Calculated properties

PBEsol gives a neutral hydrogen interstitial in tetragonal GaMgN (P4/nmm, No. 129) (24-atom cell) a largest displacement magnitude among host-lattice atoms of 0.304 Å. PBEsol gives a neutral oxygen interstitial in triclinic SiGe (P1, No. 1) (32-atom cell) a largest displacement magnitude among host-lattice atoms of 0.434 Å. PBE predicts that a neutral C interstitial in MnS (I-4m2) (under +2% of biaxial strain in the (001) plane, 32-atom cell) has a largest displacement magnitude among host-lattice atoms of 0.658 Å. PBE+D3(BJ) predicts that a neutral native sulfur interstitial in 1T-NbS₂ (under +1% of biaxial strain in the (0001) plane, 27-atom cell) has a largest displacement magnitude among host-lattice atoms of 0.378 Å. PBE gives a neutral native carbon interstitial in rhombohedral TiSiC₂ (R3m, No. 160) (28-atom cell) a largest displacement magnitude among host-lattice atoms of 1.173 Å. PBE gives a neutral nitrogen interstitial in fluorite-type CoSi₂ (Fm3̄m, No. 225) (24-atom cell) a largest displacement magnitude among host-lattice atoms of 0.322 Å. r2SCAN+rVV10 predicts that a neutral native germanium interstitial in rhombohedral GeBi₂Se₄ (R3m, No. 160) (28-atom cell) has a largest displacement magnitude among host-lattice atoms of 0.465 Å. PBE+D3(BJ) gives a neutral native tantalum interstitial in monoclinic WTaS₄ (Cm, No. 8) (36-atom cell) a largest displacement magnitude among host-lattice atoms of 0.181 Å.